Simulation summary

crystal  space group  case  theory  remark  result
hcp Ru  P63/mmc  Fe substituting for Ru, 1 in 36  r²SCAN+rVV10  -  electronic density of states near the Fermi level (within about 0.4 eV) 0.759 states/eV per atom; degree of spin polarisation around E_F -0.26 %; total magnetic moment per cell 1.939 μB; highest spin moment of any atom 2.819 μB
hafnium zirconium titanium nitride HfZr2Ti5N8  R3m  -  PBEsol+U  -  electronic density of states near the Fermi level (within about 0.4 eV) 0.390 states/eV per atom
Ag-Zn-Ga compound Ag6ZnGa  P4/mmm  neutral H at an interstitial site (H_i), cell size N_atoms = 32  HSE12  -  electronic density of states near the Fermi level (within about 0.4 eV) 0.217 states/eV per atom
Ir-Cu-Al compound IrCu2Al3  P4/mmm  -  rVV10  -  electronic density of states near the Fermi level (within about 0.4 eV) 0.321 states/eV per atom
Al2 Co2 Rh1 Ru1 Ta2  P-4m2  -  DFT-r2SCAN  -  electronic density of states near the Fermi level (within about 0.4 eV) 0.328 states/eV per atom; degree of spin polarisation around E_F 95.30 %; highest spin moment of any atom 1.386 μB
Ba-Au-In compound BaAuIn3  I4mm  -  DFT-HSE06  -  electronic density of states near the Fermi level (within about 0.4 eV) 0.361 states/eV per atom
Sc-Pt-Ga compound Sc4Pt3Ga  R-3m  Si replacing Ga (Si_Ga), 1/4 substitution  DFT-HSE06  -  electronic density of states near the Fermi level (within about 0.4 eV) 0.429 states/eV per atom
lanthanum gold aluminum silicide La2Au4Al3Si  P-4m2  Pd replacing Au (Pd_Au) (site 1 of 3), 1/16 substitution  DFT-PBEsol  -  electronic density of states near the Fermi level (within about 0.4 eV) 0.514 states/eV per atom
La2Ni2Ga  C2/c  -  DFT-r2SCAN  -  electronic density of states near the Fermi level (within about 0.4 eV) 0.694 states/eV per atom
Co7 Ge1 Pt1 Si3  Pm  -  DFT-HSE06  -  electronic density of states near the Fermi level (within about 0.4 eV) 0.199 states/eV per atom; degree of spin polarisation around E_F 14.41 %; highest spin moment of any atom 1.683 μB
1T-TaS2  P-3m1  Cr replacing Ta (Cr_Ta), 25% Cr substitution  r²SCAN+rVV10+SOC  -  electronic density of states near the Fermi level (within about 0.4 eV) 0.316 states/eV per atom; total magnetic moment per cell 2.538 μB; highest spin moment of any atom 2.799 μB; largest single-atom μ_orb (magnitude) 0.008 μB
rhombohedral Sb  -  -  r²SCAN+SOC  -  electronic density of states near the Fermi level (within about 0.4 eV) 0.161 states/eV per atom
In-Ga-Bi compound InGa4Bi  F-43m  Tl replacing Ga (Tl_Ga), 25% Tl substitution  N12  -  electronic density of states near the Fermi level (within about 0.4 eV) 0.459 states/eV per atom
Sc-Pt-Au compound ScPtAu  I4mm  -  LAK  -  electronic density of states near the Fermi level (within about 0.4 eV) 0.406 states/eV per atom
Sc-Ni-Al compound Sc2NiAl8  P4/mmm  Zr replacing Sc (Zr_Sc), 1/8 substitution  r²SCAN+SOC  -  electronic density of states near the Fermi level (within about 0.4 eV) 0.304 states/eV per atom
Pt5Ni2Si  Pbam  neutral Pt vacancy (next to 4 Ni, 7 Pt and 1 Si), 32-atom cell  DFT (LDA)  -  electronic density of states near the Fermi level (within about 0.4 eV) 1.227 states/eV per atom; degree of spin polarisation around E_F -12.88 %; total magnetic moment per cell 2.988 μB; highest spin moment of any atom 0.341 μB
Ta3Mo2  R-3m  -  r²SCAN-L  -  electronic density of states near the Fermi level (within about 0.4 eV) 0.774 states/eV per atom
C1 Co1 N2  P6_3/mmc  neutral H at an interstitial site (H_i), cell size N_atoms = 32  DFT-PBEsol  -  electronic density of states near the Fermi level (within about 0.4 eV) 0.414 states/eV per atom; degree of spin polarisation around E_F -3.17 %; total magnetic moment per cell 0.600 μB; highest spin moment of any atom 0.571 μB
Pt-Cu-Ga compound Pt9Cu2Ga  P4/mmm  neutral Cu vacancy (V_Cu), cell size N_atoms = 48  optPBE-vdW  -  electronic density of states near the Fermi level (within about 0.4 eV) 0.819 states/eV per atom
C3 N2 Zr6  C2/m  -  DFT-PBEsol  -  electronic density of states near the Fermi level (within about 0.4 eV) 0.304 states/eV per atom
C1 Hf1 N3 Ti3  Amm2  -  DFT-HSE06  -  electronic density of states near the Fermi level (within about 0.4 eV) 0.281 states/eV per atom
strontium hafnium aluminum oxide Sr3HfAl2O9  P-3m1  neutral Sr vacancy (V_Sr) (site 2 of 2), cell size N_atoms = 45  DFT (LDA)  -  electronic density of states near the Fermi level (within about 0.4 eV) 0.691 states/eV per atom
α-Sn  Fd-3m  Nb substituting for Sn, 12.5% Nb  HSEsol  -  electronic density of states near the Fermi level (within about 0.4 eV) 0.480 states/eV per atom
Mg5Zn3  P63/mcm  Sn substituting for Mg (8-fold site), 1 in 20  DFT-PBEsol  -  electronic density of states near the Fermi level (within about 0.4 eV) 0.354 states/eV per atom
Ag-Al compound Ag3Al5  P4mm  -  HISS  -  electronic density of states near the Fermi level (within about 0.4 eV) 0.249 states/eV per atom
Mg2Pt3Si  R-3m  -  DFT-HSE06  -  electronic density of states near the Fermi level (within about 0.4 eV) 0.204 states/eV per atom
lanthanum tungsten molybdenum carbide La2WMoC3  Cm  B replacing C (B_C) (next to 1 Mo and 1 W), 16.7% B substitution  DFT-r2SCAN  -  electronic density of states near the Fermi level (within about 0.4 eV) 0.512 states/eV per atom
scandium silver silicide Sc5Ag4Si  P4/mmm  -  DFT-r2SCAN  -  electronic density of states near the Fermi level (within about 0.4 eV) 0.872 states/eV per atom
S1 Se7 Ta1 W3  Cm  neutral W vacancy (V_W) (next to 2 S and 4 Se), cell size N_atoms = 24  optB88-vdW  doubtful: the average over energy may be far from the value at the Fermi level itself, and can even change the other way  electronic density of states near the Fermi level (within about 0.4 eV) 0.432 states/eV per atom
Ti-V-Mo compound TiV8Mo3  P3m1  Pb replacing Mo (Pb_Mo) (next to 3 Mo, 1 Ti and 12 V), 1/9 substitution  rev-vdW-DF2  -  electronic density of states near the Fermi level (within about 0.4 eV) 0.941 states/eV per atom
cerium cobalt boride CeCo3B2  P6/mmm  -  TASK  -  electronic density of states near the Fermi level (within about 0.4 eV) 0.619 states/eV per atom
Co3Cu4Al7  P4/mmm  Zn substituting for Al (site 1 of 4), 14.3% Zn  DFT-r2SCAN  -  electronic density of states near the Fermi level (within about 0.4 eV) 0.249 states/eV per atom; degree of spin polarisation around E_F 11.60 %; total magnetic moment per cell 1.093 μB; highest spin moment of any atom 0.838 μB